Formula	Space group	System	Method	Remark	Highest Γ-point phonon frequency [cm⁻¹]
Ag1 Cl3 Mg1	#148	-	r²SCAN	without LO-TO splitting	292
ordered GaP0.5Sb0.5	#160	-	BEEF-vdW	without LO-TO splitting	338
Cu3 Mo1 Ti4	#123	-	SevenNet-l3i5 (machine-learned potential)	without LO-TO splitting	218
Cd1 Mg1 S1 Se1	#26	-	PBEsol	without LO-TO splitting	340
Tl6Si5	R-3c	-	HSE06	without LO-TO splitting	420
Al1 Nb1 O4	#65	keeping the TiNbO4 lattice	HSE06	without LO-TO splitting	769
Ni2 Ta5	#139	-	SevenNet-0 (machine-learned potential)	without LO-TO splitting	188
LaNiO3	Imma	+1.5% shear strain between [010] and [001]	PET-MAD-S 1.6 (machine-learned potential)	without LO-TO splitting	597